DFT results

According to HSE06, the (010) face of ordered CdS0.6Se0.2Te0.2 (Imm2, orthorhombic) (8.5 Å film) has a specific surface energy of 0.31 J m-2.

According to SevenNet-0 (machine-learned potential), K2BaCd2Te4 (C2/m) has a lowest ω_opt(Γ) (< 0 if imaginary) of 31.44 1/cm.

At the PET-OMat-S (machine-learned potential) level, a neutral Nb_W center in Nb4WC2N3 (P-6m2, hexagonal) (40-atom cell, from the pure elements) shows an E_form of -1.65 eV.

At the r2SCAN+D3(BJ) level, a Ca_Sr center in layered perovskite Sr2VO4 (1 in 10) shows a density of electronic states g(E) within roughly 0.4 eV on either side of the Fermi level of 0.253 states/eV per atom, an electron spin polarization in an energy window around EF of 94.47 %, a net spin magnetic moment per cell of 4.997 μB and a maximum site-projected spin moment of 0.993 μB.

According to HISS, the (11-20) face of AlBiS2 (R-3m, rhombohedral) (10.5 Å film) has a computed Eg of 0.73 eV.

According to r2SCAN, a neutral As_i center in La4AsTe7 (P-4m2, tetragonal) (24-atom cell) (remark: doubtful: the cell's symmetry or starting geometry may have kept it from a lower structure) has a density of electronic states g(E) within roughly 0.4 eV on either side of the Fermi level of 0.318 states/eV per atom.

At the PBEsol level, rock salt BaO (Fm-3m, cubic) shows a computed maximum bandgap in the neighbourhood of the Fermi energy of 1.838 eV and a computed energy gap between occupied and unoccupied states of 1.838 eV. Measurements on BaO (Fm-3m) find a band gap of 3.9 eV.

According to AM05, the (100) face of BiVO4 (C2, monoclinic) (9.5 Å film) has an electron affinity (EA) of 4.61 eV.

According to HSE06, SrMgPd5P2 (P4/mmm, tetragonal) has a density of electronic states g(E) within roughly 0.4 eV on either side of the Fermi level of 0.221 states/eV per atom.

At the r2SCAN level, LaZnAl (C2/m, monoclinic) shows a Debye temperature from elastic constants of 315.0 K.

At the PBEsol level, a neutral Rh_Nb center in Nb6MnRh (Pm-3, cubic) (32-atom cell) (remark: doubtful) shows a density of electronic states g(E) within roughly 0.4 eV on either side of the Fermi level of 0.941 states/eV per atom, an electron spin polarization in an energy window around EF of -1.77 %, a net spin magnetic moment per cell of 0.514 μB and a maximum site-projected spin moment of 0.949 μB.

According to HSE06, a Ni_Pt center (site 3 of 3) in Sr2CaPt4Ga3 (C222, orthorhombic) (1 in 12) has a density of electronic states g(E) within roughly 0.4 eV on either side of the Fermi level of 0.389 states/eV per atom.